Computed values

[DFT-PBEsol] NbCo5 (Cmmm): K0 = 237 GPa
[DFT-r2SCAN] LaCoPoO6 (P312): K0 = 144 GPa
[MACE-MPA-0 (machine-learned potential)] Fe9PtPd2 intermetallic (P-3m1): K0 = 148 GPa
[Stillinger-Weber (force field)] ordered Cd0.5Zn0.5Te0.25S0.75 (Cm): K0 = 69 GPa
[MACE-MPA-0 (machine-learned potential)] HfNb3CN2 (Imm2): K0 = 257 GPa
[PET-MAD-S 1.6 (machine-learned potential)] LiBaAlF6 (P312): K0 = 57 GPa
[DFT-PBEsol] cobalt phosphosulfide (Pmn2_1): K0 = 175 GPa
[DFT-PBEsol] chalcopyrite ZnSiSb2: K0 = 57 GPa
[EAM (force field)] Ag4Cu3Pd3 intermetallic (Cmmm): K0 = 137 GPa
[SevenNet-l3i5 (machine-learned potential)] La4B2O5 (C2/m): K0 = 108 GPa
[PET-OMAD-S (machine-learned potential)] Ca6Cu6As3PSb2 (P-6): K0 = 70 GPa
[MACE-MPA-0 (machine-learned potential)] YScIrNi (F-43m): K0 = 115 GPa